First-principles data

| crystal | case | theory | remark | average H-Al ICOHP for added H at an fcc hollow site bonded to 3 Al [eV] | mean ICOBI per H–Al bond for H adsorbed in an fcc hollow and coordinated to 3 Al |
|---|---|---|---|---|---|
| H-adsorbed Al(111) (θ = 3.6 H/nm², initially adsorbate-free surface) | surface area of 0.83 nm² per cell | r²SCAN+rVV10 | from a provisional projection | -1.99 | 0.26 |